Computed values

[LAK with a full core hole on r2SCAN geometries] amorphous InGaZnO4 of low density (4.75 g/cm³), O atom (neighbours Zn at 2.03 Å (which has 5 O), In at 2.04 Å (4 O), In at 2.13 Å (5 O); 2.52 Å from the defect) at an O vacancy (charge +2; the missing O was bonded to 3 In; nearest metals In at 2.2 Å, In at 2.3 Å, In at 2.6 Å, Ga at 3.3 Å and Zn at 3.7 Å), 1 eV broadening, energy scale calibrated to ZnO's measured peak (remark: such values missed their lab check; a learned potential made the glass; includes a lasting rearrangement of the glass): onset of the O K-edge absorption (where the cross-section reaches 0.25 Mb) = 529.98 eV, centroid of the O K-edge absorption (over 528 to 548 eV) = 538.07 eV, peak energy of the O K-edge absorption (1st of 5 peaks) = 530.3 eV, peak energy of the O K-edge absorption (2nd of 5 peaks) = 532.2 eV, peak energy of the O K-edge absorption (3rd of 5 peaks) = 533.5 eV, peak energy of the O K-edge absorption (4th of 5 peaks) = 536.1 eV